{"compound": "Fm-3m MgO(100)/R-3m Sr2NI(0001) heterojunction", "method": "r2SCAN+rVV10 with HSE06 band edges", "VBO (MgO relative to Sr2NI) [eV]": -0.0587, "CBO (MgO relative to Sr2NI) [eV]": 3.83}
{"compound": "F-43m InAs(110)/Ia-3 Dy2O3(110) heterojunction", "method": "r2SCAN+rVV10 with HSE06 band edges", "remark": "4f levels left out", "VBO (InAs relative to Dy2O3) [eV]": 2.41, "CBO (InAs relative to Dy2O3) [eV]": -2.80}
{"compound": "R-3c Al2O3(01-12)/Pnma SrCaGe(100) heterojunction, coincidence cell 2", "method": "r2SCAN+rVV10 with HSE06 band edges", "VBO (Al2O3 relative to SrCaGe) [eV]": -4.71, "CBO (Al2O3 relative to SrCaGe) [eV]": 2.63}
{"compound": "I4/mmm Ba2ZnN2(101)/F-43m GaAs(111)B heterojunction, coincidence cell 3", "method": "r2SCAN+rVV10 with HSE06 band edges", "VBO (Ba2ZnN2 relative to GaAs) [eV]": -1.32, "CBO (Ba2ZnN2 relative to GaAs) [eV]": -1.44}
{"compound": "P42/mnm SnO2(101)/P-31m BaSb2O6(11-20) heterojunction", "method": "r2SCAN+rVV10 with HSE06 band edges", "VBO (SnO2 relative to BaSb2O6) [eV]": 1.14, "CBO (SnO2 relative to BaSb2O6) [eV]": -0.875}
{"compound": "P4/nmm BaHCl(001)/F-43m GaAs(110) heterojunction", "method": "r2SCAN+rVV10 with HSE06 band edges", "VBO (BaHCl relative to GaAs) [eV]": -1.34, "CBO (BaHCl relative to GaAs) [eV]": 1.79}
{"compound": "Fd-3m Si(100) on I4/mmm BaO2(001)", "method": "r2SCAN+rVV10 with HSE06 band edges", "VBO (Si relative to BaO2) [eV]": 3.66, "CBO (Si relative to BaO2) [eV]": 0.923}
{"compound": "I-42d AgGaTe2(101) on R-3m Bi2Te3(0001)", "method": "r2SCAN+rVV10 with HSE06 band edges", "VBO (AgGaTe2 relative to Bi2Te3) [eV]": 0.411, "CBO (AgGaTe2 relative to Bi2Te3) [eV]": 1.21}
{"compound": "Fm-3m SrO(100)/F-43m ZnTe(110) heterojunction", "method": "r2SCAN+rVV10 with HSE06 band edges", "VBO (SrO relative to ZnTe) [eV]": -1.04, "CBO (SrO relative to ZnTe) [eV]": 1.70}
{"compound": "Pmc21 InGaN2(100) [wurtzite (11-20)]/Pn-3m Cu2O(111) heterojunction", "method": "r2SCAN+rVV10 with HSE06 band edges", "VBO (InGaN2 relative to Cu2O) [eV]": -0.474, "CBO (InGaN2 relative to Cu2O) [eV]": -0.832}
{"compound": "P31c Ge3N4(10-10)/Fm-3m PbF2(110) heterojunction", "method": "r2SCAN+rVV10 with HSE06 band edges", "VBO (Ge3N4 relative to PbF2) [eV]": 0.934, "CBO (Ge3N4 relative to PbF2) [eV]": -0.671}
{"compound": "Fm-3m Cs2TeBr6(100)/P63mc ZnO(11-20) heterojunction", "method": "r2SCAN+rVV10 with HSE06 band edges", "VBO (Cs2TeBr6 relative to ZnO) [eV]": 0.445, "CBO (Cs2TeBr6 relative to ZnO) [eV]": 0.361}
{"compound": "I4/mmm CsAuCl3(112)/Pnma GeS(001) heterojunction", "method": "r2SCAN+rVV10 with HSE06 band edges", "VBO (CsAuCl3 relative to GeS) [eV]": -0.769, "CBO (CsAuCl3 relative to GeS) [eV]": -1.62}
{"compound": "R-3m SmSI(0001)/P63/mmc MoTe2(0001) heterojunction", "method": "r2SCAN+rVV10 with HSE06 band edges", "remark": "4f levels left out", "VBO (SmSI relative to MoTe2) [eV]": -1.62, "CBO (SmSI relative to MoTe2) [eV]": 0.345}
{"compound": "Pm-3m Na3OCl(100)/F-43m AlSb(100) heterojunction, coincidence cell 2", "method": "r2SCAN+rVV10 with HSE06 band edges", "VBO (Na3OCl relative to AlSb) [eV]": -1.28, "CBO (Na3OCl relative to AlSb) [eV]": 0.823}
{"compound": "P42/nmc ZrO2(100)/P-31m CaSb2O6(10-12) heterojunction, coincidence cell 2", "method": "r2SCAN+rVV10 with HSE06 band edges", "VBO (ZrO2 relative to CaSb2O6) [eV]": 0.506, "CBO (ZrO2 relative to CaSb2O6) [eV]": 1.39}